DFT results

crystal & symmetry & theory & result \\
\hline
tetragonal Ti2FeRh & #123 & DFT-r2SCAN & ⟨q_Bader⟩(Ti) 1.35 e; ⟨q_Bader⟩(Fe) -0.95 e; ⟨q_Bader⟩(Rh) -1.74 e \\
rhombohedral Mn3Ge2 & #166 & DFT-r2SCAN & ⟨q_Bader⟩(Mn) 0.35 e; ⟨q_Bader⟩(Ge) -0.52 e \\
cubic Tl6TaVS8 & #215 & r²SCAN+rVV10 & ⟨q_Bader⟩(Tl) 0.62 e; ⟨q_Bader⟩(Ta) 2.03 e; ⟨q_Bader⟩(V) 1.60 e; ⟨q_Bader⟩(S) -0.92 e \\
rhombohedral AcCr4Se8 & #166 & r²SCAN+rVV10 & ⟨q_Bader⟩(Cr) 1.25 e; ⟨q_Bader⟩(Ac) 2.07 e; ⟨q_Bader⟩(Se) -0.88 e \\
tetragonal La4MgAg & #123 & DFT-r2SCAN & ⟨q_Bader⟩(La) 0.52 e; ⟨q_Bader⟩(Mg) -0.65 e; ⟨q_Bader⟩(Ag) -1.43 e \\
CsRbNaSb & P-3m1 & r²SCAN+rVV10 & ⟨q_Bader⟩(Cs) 0.62 e; ⟨q_Bader⟩(Rb) 0.68 e; ⟨q_Bader⟩(Na) 0.75 e; ⟨q_Bader⟩(Sb) -2.05 e \\
Ra2RhNbO6 & Fm-3m & DFT-r2SCAN & ⟨q_Bader⟩(Ra) 1.63 e; ⟨q_Bader⟩(Rh) 1.40 e; ⟨q_Bader⟩(Nb) 2.74 e; ⟨q_Bader⟩(O) -1.23 e \\
monoclinic Ti2NiP & #11 & DFT-r2SCAN & ⟨q_Bader⟩(Ti) 1.40 e; ⟨q_Bader⟩(Ni) -1.22 e; ⟨q_Bader⟩(P) -1.58 e \\
tetragonal Sr4PtAsO & #107 & r²SCAN+rVV10 & ⟨q_Bader⟩(Sr) 1.38 e; ⟨q_Bader⟩(Pt) -2.00 e; ⟨q_Bader⟩(As) -2.01 e; ⟨q_Bader⟩(O) -1.53 e \\
tetragonal Na2MnAlS4 & #82 & DFT-r2SCAN & ⟨q_Bader⟩(Na) 0.87 e; ⟨q_Bader⟩(Mn) 1.29 e; ⟨q_Bader⟩(Al) 2.34 e; ⟨q_Bader⟩(S) -1.34 e \\
tetragonal La2Ir3AgGe4 & #115 & DFT-r2SCAN & ⟨q_Bader⟩(La) 1.62 e; ⟨q_Bader⟩(Ir) -1.20 e; ⟨q_Bader⟩(Ag) -0.20 e; ⟨q_Bader⟩(Ge) 0.14 e \\
cubic SrRhP & #198 & DFT-r2SCAN & ⟨q_Bader⟩(Sr) 1.38 e; ⟨q_Bader⟩(Rh) -0.70 e; ⟨q_Bader⟩(P) -0.69 e \\